Calculated properties

| compound | symmetry | system | method | remark | result |
|---|---|---|---|---|---|
| Fe5CoNi | Cm | - | optB88-vdW | - | density of states within about 0.2 eV of the Fermi level 0.858 states/eV per atom; spin polarisation near the Fermi level -61.14 %; largest spin moment on one atom 2.662 μB |
| ordered LuW0.5Mo0.5 | P4mm | -3% biaxial strain in the (100) plane, other dimensions held | GGA-PBEsol | - | density of states within about 0.2 eV of the Fermi level 0.814 states/eV per atom; mean Fermi velocity 3.547 10⁵ m/s; energy relative to the unstrained cell 29.31 meV/atom; mean in-plane stress, positive in tension -7.803 GPa |
| TaTi3C2Al2 | Pmm2 | - | MS0 | - | density of states within about 0.2 eV of the Fermi level 0.676 states/eV per atom |
| Ti5Mo4 | P-3m1 | +2.4% biaxial strain in the (10-10) plane | LDA+SOC | - | density of states within about 0.2 eV of the Fermi level 1.266 states/eV per atom |
| Ti2IrPtNi2Ga2 | P-4m2 | - | SOGGA | - | density of states within about 0.2 eV of the Fermi level 0.853 states/eV per atom |
| GaBiSe | R-3m | - | rev-vdW-DF2 | - | density of states within about 0.2 eV of the Fermi level 0.430 states/eV per atom |
| B2 nickel titanium | Pm-3m | - | HSE06 hybrid DFT | - | density of states within about 0.2 eV of the Fermi level 0.834 states/eV per atom; mean Fermi velocity 4.782 10⁵ m/s |
| TaPt2Se3Te3 | Cm | at 4 GPa | HSE12s+SOC | doubtful: the average over energy may be far from the value at the Fermi level itself, and can even change the other way | density of states within about 0.2 eV of the Fermi level 0.420 states/eV per atom |